crystal & system & method & remark & result \\
\hline
D022 Al3Zr & temperature: 1200 & PET-MAD, by classical dynamics at 300 K & - & linear expansion coefficient α at room temperature from uMLIP molecular dynamics 11.4 ×10⁻⁶ K⁻¹ \\
Pa-3 PdAs2(110) on Pm-3m BaSnO3(110), fit 2 & - & r²SCAN+rVV10 & this method failed a lab check: work of separation & interfacial work of separation 1.39 J m-2 \\